Simulation summary

Crystal; Symmetry; System; Theory; Remark; Result; observed
AlCo5Ni4; P3m1; -; r2SCAN meta-GGA; -; "density of states within about 0.2 eV of the Fermi level 0.750 states/eV per atom; spin polarisation near the Fermi level -59.74 %; largest spin moment on one atom 1.895 μB"; -
AuPd5P; P4/mmm; -; DFT (PBEsol); -; "density of states within about 0.2 eV of the Fermi level 0.487 states/eV per atom; shear modulus (Hill average) 56.79 GPa; Young's modulus (Hill average) 155.2 GPa; elastic constant C11 253.2 GPa; elastic constant C12 184.1 GPa; elastic constant C13 149.2 GPa"; -
TlAg4Sc5; P4/mmm; -; OFR2; doubtful: the average over energy may be far from the value at the Fermi level itself, and can even change the other way; density of states within about 0.2 eV of the Fermi level 0.791 states/eV per atom; -
Ni5Fe; Cmmm; lattice parameters set to FePd5 values; mBEEF; -; "density of states within about 0.2 eV of the Fermi level 0.705 states/eV per atom; spin polarisation near the Fermi level -58.14 %; largest spin moment on one atom 3.385 μB"; -
MgSi2; P42/mnm; -; r2SCAN+rVV10; -; density of states within about 0.2 eV of the Fermi level 0.327 states/eV per atom; -
AlNi6Ti; Pmm2; -; DFT (PBEsol); -; density of states within about 0.2 eV of the Fermi level 0.805 states/eV per atom; -
Pt4V3; I4/mmm; -; r2SCAN meta-GGA; -; density of states within about 0.2 eV of the Fermi level 0.880 states/eV per atom; -
Rh5Co; Cmmm; -; r2SCAN meta-GGA; -; "density of states within about 0.2 eV of the Fermi level 1.077 states/eV per atom; spin polarisation near the Fermi level 4.84 %; largest spin moment on one atom 2.182 μB"; -
In3Mg2; R-3m; -3% biaxial strain parallel to (11-20); DFT (PBEsol); -; "density of states within about 0.2 eV of the Fermi level 0.356 states/eV per atom; energy relative to the unstrained cell 10.91 meV/atom; mean in-plane stress, positive in tension -1.985 GPa"; -
manganese distannide (MnSn2); I4/mcm; ε_[001] = +0.8%, uniaxial; SCAN; -; "density of states within about 0.2 eV of the Fermi level 0.448 states/eV per atom; spin polarisation near the Fermi level -13.00 %; largest spin moment on one atom 2.686 μB"; unstrained MnSn2 (tetragonal, I4/mcm): ordered moment = 2.3 μB (for Mn, neutron diffraction)
Hf4FeIr3; I4/mmm; -; r2SCAN-L; -; "density of states within about 0.2 eV of the Fermi level 0.673 states/eV per atom; spin polarisation near the Fermi level 9.67 %; largest spin moment on one atom 1.605 μB"; -
Ti3SbTe6; R-3; -; r2SCAN meta-GGA; -; density of states within about 0.2 eV of the Fermi level 0.778 states/eV per atom; -